Calculated properties

crystal & symmetry & system & functional & remark & isotropic ¹¹⁹Sn hyperfine coupling a [MHz] & axial ¹¹⁹Sn hyperfine coupling b (A∥ = a + 2b) [MHz] \\
\hline
rutile SnO2 & #136 & Zn–vacancy complex (Zn_Sn–Va_O), charge +1, spin 1/2, about Cs symmetry, nucleus: Sn with 6 O at 2.06 to 2.08 Å, 4.82 Å from the atom with the most spin, mean of 2 alike & HSE06 & the isotropic part lacks core polarization & 11.9 & -0.80 \\